When Pca21-phase ZrO$_{2}$ doped with 6.25% La and 6.25% Gd (cation-site basis) and containing 3.12% compensating O vacancies (O-site basis) (fully relaxed, single Zr$_{28}$La$_{2}$Gd$_{2}$O$_{62}$ SQS) is calculated with r2SCAN+rVV10 (remark: the polar phase is strongly distorted), the average Bader charge per La atom is 2.15 e, the average Bader charge per Zr atom is 2.68 e, the average Bader charge per Gd atom is 2.21 e and the average Bader charge per O atom is -1.35 e. When aniline adsorbed on a-MoO$_{3}$ surface (4.1 OH nm⁻²) representing the native oxide of molybdenum (in-plane cell area 1.46 nm²) is calculated with transition-state theory on HSE06-D3(BJ)//r2SCAN+rVV10 (remark: not checked against measurements; an electron probably moves on adsorption; one patch of a glass that a learned potential made; the adsorbed molecule is an ion), the Arrhenius E$_{a}$ for molecular desorption at 250 °C is 1.25 eV, the decadic logarithm of the molecular desorption rate constant in s⁻¹ at 150 °C is 1.6, the decadic logarithm of the molecular desorption rate constant in s⁻¹ at 250 °C is 4.5, the decadic logarithm of the molecular desorption rate constant in s⁻¹ at 350 °C is 6.4 and the decadic logarithm of the molecular desorption rate constant in s⁻¹ at 450 °C is 7.8. We ran B2GP-PLYP-D3(BJ)//ωB97X-D3(BJ) on the gas-phase dissociative ionization e⁻ + SnMe3Ph → SnMe3 + Ph⁺ + 2 e⁻ (remark: not checked against measurements) and found that its thermochemical reaction threshold ΔE(0 K) is 11.66 eV. We ran LAK on r2SCAN geometries on an O atom (bonded to 1 In, 1 Ga and 1 Zn at 1.79 to 2.11 Å) in amorphous InGaZnO4 of low density (5.24 g/cm³) (defect-free, quenched sample 7) (remark: such values missed their lab check; a learned potential made the glass) and found that its oxygen-17 quadrupolar coupling C_Q is 5.18 MHz. When LuPtIn [P-62m] (r2SCAN structure) is calculated with PBEsol + Boltzmann transport with a constant mean free path (remark: the same calculation in r2SCAN missed its lab check; so anisotropic that a polycrystal's value can lie far from the mean), the n$_{H}$(295 K) from the magnitude of the mean Hall coefficient is 1.30 ×10²² cm⁻³ and the μ$_{Hall}$/ℓ (T = 295 K, MFP ℓ in nm) is 3.16 cm² V⁻¹ s⁻¹. When the Mo(100) slab with a single N-for-Mo substitution at 3.0 Å depth (N shifts off the site during geometry optimization) is calculated with r2SCAN+rVV10 on rescaled rev-vdW-DF2 geometries (remark: the same calculation in rev-vdW-DF2 missed its lab check on pure metals), the substitutional impurity formation energy (μ_N set by gaseous NH$_{3}$ minus 3/2 H$_{2}$, μ_Mo by bulk solid Mo) is 2.40 eV and the energy change on moving the impurity to this site from an equivalent site 4.6 Å below the surface is -0.32 eV. When Ir self-diffusion along the Σ3 (112)[1-10] symmetric tilt grain boundary in fcc Ir is calculated with RPBE (remark: the same calculation in r2SCAN missed its lab check), the E$_{m}$(V_Ir) along [1$\bar{1}$0] is 1.47 eV, the E$_{m}$(V_Ir) along [11$\bar{1}$] is 1.10 eV, the Ir self-interstitial E$_{m}$ ∥ [1$\bar{1}$0] is 0.87 eV and the Ir self-interstitial E$_{m}$ ∥ [11$\bar{1}$] is 0.87 eV. When Pt on Ga's site in wurtzite GaN [P63mc] (in the growth that favours it most, with chemical potentials relative to the elements of -1.36 eV for Pt and -0.27 eV for Ga) is calculated with r2SCAN with HSE06 band edges (remark: not checked against measurements), the formation energy at the VBM for charge state +2 is 4.95 eV, the formation energy at the VBM for charge state +1 is 5.61 eV, the formation energy at the VBM for charge state 0 is 6.76 eV, the formation energy at the VBM for charge state -1 is 9.21 eV, the formation energy at the VBM for charge state -2 is 12.32 eV and the formation energy ΔE$_{f}$ with the Fermi level at the center of the bandgap is 6.76 eV. We ran rev-vdW-DF2 on the reaction Al(CH3CH(CH2)CH3)3Br* → Al(CH3CH(CH2)CH3)3* + Br* on Al-terminated Al3Ta(110) (remark: this method missed its lab check) and found that its activation barrier relative to the adsorbed reactant is 0.43 eV. When an N atom (in C2H6N; bonded to 2 C, and to Ta of the surface) of reacted SiMe3(NMe2) (split into C3H9Si (on N) and C2H6N (on Ta)) on bare cubic TaN(100), distorted (coverage 0.65 per nm²) is calculated with r2SCAN on r2SCAN+rVV10 geometries (remark: the thin slab distorts; the surface is metastable, as it has a lower form; other products may be lower), the Bader effective charge of nitrogen in the ground state is -1.23 e, the Q$_{Bader}$ of N (final state, incl. core-hole charge) is -1.18 e and the screening electrons gained by the adsorbate with the core hole (Bader count, which overstates charge transfer) is 0.45. When nitrogen vacancy near the Al$_{2}$O$_{3}$/GaN(0001) interface (1.5 Å into the GaN from interface 1, the Ga face, (0001), of GaN against Al2O3, total charge +2, reaction: H in the N vacancy → the vacancy + H on a nearby anion) is calculated with HISS (remark: one path at one site in one model; more than one step, with one saddle converged; not checked against measurements), the forward reaction barrier is 1.30 eV and the reverse barrier is 1.08 eV. When the (0 0 1)/($\bar{7}$ 7 2) asymmetric tilt boundary of fcc copper with a 78.6° rotation around the common [110] axis is calculated with LAK + Landauer transport (remark: the same calculation in r2SCAN missed its lab check; a lower structure may exist; may depend on the cell's size), the RA is 0.157 fΩ m², the average reflection probability R for electrons incident from the (0 0 1) grain is 13.2 %, the average reflection probability R for electrons incident from the ($\bar{7}$ 7 2) grain is 16.9 % and the Landauer conductance per unit area is 0.9598 ×10¹⁵ S/m². When a surface F atom (bonded to Al; accepting an H bond from F; 0.4 Å above the adsorbate-free surface's top heavy atom) beside intact adsorbed HF on amorphous Al2O3 with 7.2 F per nm² (coverage 0.90 per nm²) is calculated with r2SCAN+rVV10 (remark: one small patch, and a learned potential made the glass; the surface is metastable, as it has a lower form; at best metastable, as a reacted form is lower; a bond of the surface opens), the F-Al bond distance is 1.73 angstrom and the H···A contact length of the accepted hydrogen bond (D = F) is 1.38 angstrom. We ran HSE06 on r2SCAN geometries on an O atom (bonded to 3 Ga; 2.69 Å from the defect) at an O vacancy (charge +2; the missing O was bonded to 2 Ga and 1 Zn; nearest metals Zn at 2.6 Å, Ga at 2.9 Å, Ga at 3.0 Å, Ga at 3.1 Å and Ga at 3.2 Å) in Ga-Zn-O in the amorphous phase (Ga:Zn at. ratio 2:1) (remark: such values missed their lab check; a learned potential made the glass) and found that its oxygen-17 quadrupolar coupling C_Q is 5.80 MHz. When an isolated slab with 8 metal-atom layers built from bulk ferroelectric Pca21 Hf$_{0.5}$Zr$_{0.5}$O$_{2}$ in the (101) orientation (P ∥ c, alt. Hf/Zr planes, Cl⁻ ads. on (+) face, H⁺ ads. on (−) face, 1 each per 37 Å²) is calculated with r2SCAN on r2SCAN+rVV10 geometries (remark: not checked against measurements; sensitive to the arrangement of H), the vacuum-level shift on going from the negatively to the positively polarised face is 1.36 eV. We ran rev-vdW-DF2//r2SCAN+rVV10 on XeF$_{2}$ adsorbed on the clean m-ZrO$_{2}$($\bar{1}$11) surface (coverage 0.75 × 10¹⁴ cm⁻², molecular state) (remark: not checked against measurements; at best metastable, as a reacted form is lower in r2SCAN+rVV10) and found that its E$_{slab}$+ads − E$_{slab}$ − E$_{ads}$,free is -0.74 eV.